amorphous Ga-Zn mixed oxide with a molar Ga-to-Zn ratio of 1:1, O atom (bonded to 2 Ga and 1 Zn; to 2 Ga and 2 Zn without the defect; 2.03 Å from the defect) at an O vacancy (charge +2; the missing O was bonded to 2 Ga and 1 Zn; nearest metals Zn at 1.6 Å, Ga at 2.2 Å, Ga at 2.6 Å, Zn at 3.2 Å and Ga at 3.3 Å) by r2SCAN (remark: such values missed their lab check; a learned potential made the glass; includes a lasting rearrangement of the glass) -> ¹⁷O quadrupolar coupling constant C_Q 5.63 MHz, asymmetry parameter η of the electric field gradient tensor 0.59
AlI3 adsorbed on the I-precovered (4.9 nm⁻²), Al/Rh-terminated RhAl(110) surface, in-plane cell area 1.01 nm² by rev-vdW-DF2 (remark: this method missed its lab check on clean surfaces; an adsorbed state may be short-lived; it may split as it lands; the clean surface was searched harder than the layer) -> adsorption energy relative to that on the clean surface (positive = destabilized) 2.43 eV
In2O3 (amorphous), O atom (bonded to 4 In; 3.36 Å from the defect) (the higher in coupling of 2 such) at an O vacancy with one H 2.1 Å away (charge -1; as H on metal; the missing O was bonded to 3 In; the metals nearest to the vacant site are In at 1.6 Å, In at 1.8 Å, In at 2.1 Å, In at 3.6 Å and In at 3.8 Å) by LAK on r2SCAN geometries (remark: such values missed their lab check; a learned potential made the glass; it may ionize in a larger cell; metals trap two of the electrons, and in HSE06 such forms are almost never as stable as charge +1) -> ¹⁷O quadrupolar coupling constant C_Q -0.80 MHz
aqueous ligand substitution [Sn(C2H3O2)(OH)3(H2O)2] + C2H4O2 → [Sn(C2H3O2)2(OH)2(H2O)2] + H2O, ligand, in any protonation state: acetate by r2SCAN-D4/SMD//B3LYP-D4 with 12 explicit outer waters (remark: not checked against measurements, and ωB97M-V/SMD's mean absolute error on binding constants is 2.5 log units) -> log10 equilibrium constant (25 °C) 0.0